Simulation summary

At the PBEsol level, cubic La$_{3}$Cd (Pm$\bar{3}$m) shows a heat of formation of -0.14 eV atom⁻¹.
At the optPBE-vdW level, orthorhombic BaSBr (Immm) shows a heat of formation of -2.11 eV atom⁻¹.
According to rVV10, MgTl2Te4 (R-3m) has a heat of formation of -0.23 eV atom⁻¹.
According to vdW-DF2, CaLaMg4 (Immm) has a heat of formation of -0.08 eV atom⁻¹.
At the LDA level, tetragonal VW$_{2}$TiSi$_{8}$ (P4/mmm) shows a heat of formation of -0.48 eV atom⁻¹.
According to MS1, tetragonal TaIr$_{2}$Ga (I4/mmm) has a heat of formation of -0.60 eV atom⁻¹.
According to PBEsol, KNa4I5 (R-3m) has a heat of formation of -1.46 eV atom⁻¹.
According to BEEF-vdW, tetragonal ScZrGe (P4/nmm) has a heat of formation of -0.65 eV atom⁻¹.